Simulation summary

hexagonal Y-Rh-In compound YRhIn (space group P$\bar{6}$2m, #189) by r2SCAN -> computed energy gap 0.00 eV
hexagonal U-Au compound UAu$_{2}$ (space group P6/mmm, #191) by PBEsol (remark: not the ground state) -> computed energy gap 0.00 eV
monoclinic GaAlInN$_{3}$ (gallium aluminum indium nitride) (space group Cc, #9) by HLE16 -> computed energy gap 1.99 eV
monoclinic RbZnI$_{3}$ (rubidium zinc iodide) (space group C2/m, #12), (001)-oriented surface, 11.7 Å slab by EV93 -> computed energy gap 3.70 eV